- PdMg3 in P63/mmc: r²SCAN average atomic basin volume of magnesium from Bader analysis 8.1 Å3, average atomic basin volume of palladium from Bader analysis 53.3 Å3
- Ga6Zn5 in C2/m: r²SCAN average atomic basin volume of zinc from Bader analysis 16.0 Å3, average atomic basin volume of gallium from Bader analysis 18.6 Å3